Computed values

Q: What does DFT (r2SCAN) give for Ni2CuAl5 in R3m?
A: The lattice parameter a is 2.773 Å and the unit-cell edge length c is 48.99 Å.

Task: estimate the DFT (r2SCAN) result for a zirconium dopant on an yttrium site (6-fold site) in Y3RuO7 in C222_1 (1/12 substitution) (remark: not the ground state).
Answer: lattice parameter a 7.436 Å, lattice parameter b 10.39 Å, unit-cell edge length c 7.313 Å, doped-site bond distance d_avg, averaged over the 6 nearest neighbours 2.154 Å and relative change in volume per atom -0.627 %

Q: What does DFT (r2SCAN) give for a lanthanum dopant on a barium site (9-fold site) in Ba3MnSb2O6 in P-3 (1/9 substitution)?
A: The lattice parameter a is 5.843 Å, the unit-cell edge length c is 6.982 Å, the doped-site bond distance d_avg, averaged over the 9 nearest neighbours is 2.735 Å and the relative change in volume per atom is -1.226 %.

Q: What does r²SCAN+D3(BJ) give for a bismuth dopant on a selenium site in Hf3S4SeTe in Cm (1/4 substitution)?
A: The lattice parameter a is 19.23 Å, the lattice parameter b is 3.687 Å, the unit-cell edge length c is 6.302 Å, the doped-site bond distance d_avg, averaged over the 3 nearest neighbours is 3.021 Å and the relative change in volume per atom is 0.827 %.

Task: estimate the DFT (r2SCAN) result for B substituting for C (site 3 of 5) in WTi2Si2C5 in R3m (1 in 20).
Answer: lattice parameter a 3.186 Å, unit-cell edge length c 41.10 Å, doped-site bond distance d_avg, averaged over the 4 nearest neighbours 2.030 Å and relative change in volume per atom 0.803 %

Task: estimate the DFT (r2SCAN) result for a magnesium dopant on a silver site in IrAgCu6 in P4/mmm (1/4 substitution).
Answer: lattice parameter a 3.708 Å, unit-cell edge length c 7.325 Å, doped-site bond distance d_avg, averaged over the 12 nearest neighbours 2.629 Å and relative change in volume per atom 0.023 %

Task: estimate the DFT (r2SCAN) result for UCo in I2_13.
Answer: lattice parameter a 6.260 Å
As measured, UCo (I213) has a = 6.357 Å.

Q: What does hybrid DFT (HSE06) give for Pt substituting for Sc in wolframite-type ScTaO4 in P2/c (1 in 4)?
A: The lattice parameter a is 4.789 Å, the lattice parameter b is 5.722 Å, the unit-cell edge length c is 5.100 Å, the doped-site bond distance d_avg, averaged over the 6 nearest neighbours is 2.109 Å and the relative change in volume per atom is 0.188 %.

Q: What does DFT (r2SCAN) give for a silicon dopant on an antimony site (site 1 of 3) in GaAl5As3Sb3 in Pmm2 (1/6 substitution)?
A: The lattice parameter a is 4.145 Å, the lattice parameter b is 4.127 Å, the unit-cell edge length c is 17.81 Å, the doped-site bond distance d_avg, averaged over the 4 nearest neighbours is 2.449 Å and the relative change in volume per atom is -2.149 %.

Task: estimate the DFT (r2SCAN) result for a cobalt dopant on a nickel site (9-fold site) in a sheet of TaNi2Te3 (1/12 substitution).
Answer: lattice parameter a 3.708 Å, lattice parameter b 10.68 Å, out-of-plane distance between the outermost atoms 3.929 Å, doped-site bond distance d_avg, averaged over the 9 nearest neighbours 2.562 Å and change in the in-plane area per atom -0.129 %

Task: estimate the r²SCAN+D3(BJ) result for a niobium dopant on a hafnium site (site 1 of 2) in Hf2ZrTaS8 in P2/m (1/4 substitution).
Answer: lattice parameter a 6.132 Å, lattice parameter b 3.526 Å, unit-cell edge length c 11.74 Å, doped-site bond distance d_avg, averaged over the 6 nearest neighbours 2.487 Å and relative change in volume per atom -2.030 %

Task: estimate the DFT-PBEsol result for a gallium dopant on a tin site in Cu2HgSnSe4 in Pmn2_1 (1/4 substitution).
Answer: lattice parameter a 8.125 Å, lattice parameter b 6.973 Å, unit-cell edge length c 6.696 Å, doped-site bond distance d_avg, averaged over the 4 nearest neighbours 2.438 Å and relative change in volume per atom -1.681 %

Q: What does DFT (r2SCAN) give for an antimony dopant on a hafnium site in strontium hafnate (SrHfO3) in R-3c (1/6 substitution)?
A: The lattice parameter a is 5.819 Å, the unit-cell edge length c is 14.12 Å, the doped-site bond distance d_avg, averaged over the 6 nearest neighbours is 2.120 Å and the relative change in volume per atom is 0.776 %.

Q: What does DFT (r2SCAN) give for ZrNbCGe in P-3m1?
A: The lattice parameter a is 3.298 Å and the unit-cell edge length c is 13.10 Å.

Task: estimate the hybrid DFT (HSE06) result for a nitrogen dopant on an oxygen site (site 1 of 3) in ScMnO3 in P2_1/c (1/24 substitution) (remark: not the ground state).
Answer: lattice parameter a 5.034 Å, lattice parameter b 5.318 Å, unit-cell edge length c 8.989 Å, doped-site bond distance d_avg, averaged over the 3 nearest neighbours 1.990 Å and relative change in volume per atom -1.750 %

Task: estimate the DFT (r2SCAN) result for a tellurium dopant on an antimony site (next to 4 Ga) in Ga2AlSb3 in P31m (1/18 substitution).
Answer: lattice parameter a 7.540 Å, unit-cell edge length c 7.137 Å, doped-site bond distance d_avg, averaged over the 4 nearest neighbours 2.768 Å and relative change in volume per atom 0.843 %

Q: What does DFT (r2SCAN) give for a germanium dopant on an arsenic site (site 3 of 4) in InAl4PAs4 in R3m (1/16 substitution)?
A: The lattice parameter a is 4.037 Å, the unit-cell edge length c is 49.90 Å, the doped-site bond distance d_avg, averaged over the 4 nearest neighbours is 2.452 Å and the relative change in volume per atom is 0.179 %.

Q: What does DFT (r2SCAN) give for a sulfur dopant on an oxygen site (4-fold site) in LaMoO4 in C2/c (1/16 substitution)?
A: The lattice parameter a is 7.297 Å, the lattice parameter b is 11.94 Å, the unit-cell edge length c is 5.188 Å, the average distance from the dopant site to its nearest neighbor is 2.289 Å and the relative change in volume per atom is 5.611 %.

Q: What does DFT-PBEsol give for Fe3Al2B2 in Cmmm?
A: The lattice parameter a is 2.889 Å, the lattice parameter b is 16.42 Å, the unit-cell edge length c is 2.828 Å, the density is 6.019 g/cm3, the average nearest-neighbor distance ⟨dNN⟩ is 2.099 Å and the shortest interatomic distance is 1.744 Å.

Q: What does DFT (r2SCAN) give for a germanium dopant on a gallium site in Mg9InGa2 in P4/mmm (1/8 substitution)?
A: The lattice parameter a is 4.382 Å, the unit-cell edge length c is 12.99 Å, the doped-site bond distance d_avg, averaged over the 12 nearest neighbours is 3.062 Å and the relative change in volume per atom is -0.129 %.

Q: What does DFT-PBEsol give for Bi4Ta2O11 in P-1?
A: The lattice parameter a is 6.574 Å, the lattice parameter b is 7.655 Å and the unit-cell edge length c is 9.889 Å.

Q: What does DFT (r2SCAN) give for Ba2Pd4AuGe3 in P-4m2?
A: The lattice parameter a is 4.574 Å and the unit-cell edge length c is 10.25 Å.

Task: estimate the hybrid DFT (HSE06) result for CsRhSe2 in R-3m.
Answer: lattice parameter a 3.894 Å, unit-cell edge length c 23.07 Å, density 6.477 g/cm3, average nearest-neighbor distance ⟨dNN⟩ 2.774 Å and mean Se–neighbor distance (3 nearest neighbors) 2.534 Å

Q: What does DFT (r2SCAN) give for a cadmium dopant on a gallium site in Sc3Rh4Ga in R-3m (1/4 substitution)?
A: The lattice parameter a is 4.476 Å, the unit-cell edge length c is 21.90 Å, the doped-site bond distance d_avg, averaged over the 8 nearest neighbours is 2.804 Å and the relative change in volume per atom is 1.116 %.